Computed values

According to HSE06 + SOC, MgHgS2 (P3m1) has a σ/τ at zero doping and T = 900 K of 0.00016 ×10¹⁸ per Ω m s.

According to r²SCAN, Ca3Al2P4 (C2/c, No. 15) (absolute temperature 300 K) has a phonon frequency at 50% of cumulative κ_lat (grain size 100 nm) of 78 cm^-1 and a phonon frequency at 90% of cumulative κ_lat (grain size 100 nm) of 223 cm^-1.

According to r2SCAN + SOC, electrons in the conduction band of CaAs2 (P2_1/m, No. 11) (remark: The undoped crystal's own electrons and holes change the coefficient by 10 μV/K or more up to 10¹⁹ per cm³ at 300 K, up to 10²⁰ at 600 K and up to 10²⁰ at 900 K, and the second set's often at heavier doping and lower temperature too. Those values hang on the overlap, and on giving electrons and holes the same relaxation time. r2SCAN can close a real gap) has a S (600 K, doping 1e+18 cm⁻³) of -33 uV/K, a S (600 K, doping 1e+19 cm⁻³) of -72 uV/K, a S (600 K, doping 1e+20 cm⁻³) of -159 uV/K and a S (600 K, doping 1e+21 cm⁻³) of -81 uV/K.

At the r2SCAN and r2SCAN+rVV10 level, aluminum thiophosphate (P-42c, No. 112) shows a highest linear electro-optical (Pockels) coefficient of 2.18 pm/V, a (n³r)_max of 18.3 pm/V and a max. EO figure of merit n³r/εr (εr parallel to the field) of 3.31 pm/V.

At the r2SCAN+U level, layered lithium chromium oxide (absolute temperature 600 K) shows a frequency at 50% cumulative lattice thermal conductivity of 173 cm^-1 and a frequency at 90% cumulative lattice thermal conductivity of 479 cm^-1.

According to r²SCAN, Ag2InBS4 (I-4) has an energy above hull (E_hull) of 23 meV/atom, an energy of cohesion of 3.72 eV/atom and a crystallographic density Dx of 4.82 g/cm^3.

At the r²SCAN level, filled skutterudite BaPt4Ge12 shows a Ba phonon band center of 97 cm^-1, a Pt phonon band center of 113 cm^-1 and a Ge phonon band center of 150 cm^-1.

According to r²SCAN, Zn2GaPN4 (I-4) (remark: signs depend on the cell's orientation) has a NLO coefficient d14 of 4.83 pm/V and a NLO coefficient d31 of -0.78 pm/V.